{"formula": "ordered AlSb0.5P0.5 (112)", "sg": "I-42d", "xc": "r2SCAN+rVV10", "γ_surf [J/m²]": 1.06}
{"formula": "Al3Nb2 (001)", "sg": "I4/mmm", "xc": "r²SCAN", "γ_surf [J/m²]": 1.32}
{"formula": "Ga2Ti6O (02-21)", "sg": "P-3m1", "xc": "r²SCAN", "γ_surf [J/m²]": 2.01}
{"formula": "In4As3Se", "sg": "Pm-3m", "case": "(100) surface", "xc": "r2SCAN+rVV10", "γ_surf [J/m²]": 0.54}
{"formula": "CuZrMg2 (116)", "sg": "I4/mmm", "xc": "r²SCAN", "γ_surf [J/m²]": 1.46}
{"formula": "Y2CaTe4 (001)", "sg": "P2/m", "xc": "r2SCAN+rVV10", "γ_surf [J/m²]": 0.53}
{"formula": "HfAg2Te3 (10-1)", "sg": "C2/m", "xc": "r2SCAN+rVV10", "γ_surf [J/m²]": 0.38}
{"formula": "Al2BeSiN4 (230)", "sg": "Pmn2_1", "xc": "r²SCAN", "γ_surf [J/m²]": 2.33}
{"formula": "Ni8LaSrB2 (10-12)", "sg": "P6/mmm", "case": "no spin", "xc": "GGA-PBEsol", "γ_surf [J/m²]": 1.91}
{"formula": "CaPtAl6", "sg": "P4/mmm", "case": "(001) surface", "xc": "r²SCAN", "γ_surf [J/m²]": 1.14}
{"formula": "Ga2Bi5O12 (11-2)", "sg": "C2/m", "xc": "r2SCAN+rVV10", "γ_surf [J/m²]": 0.76}
{"formula": "Pd7Li (331)", "sg": "Fm-3m", "xc": "r²SCAN", "γ_surf [J/m²]": 1.68}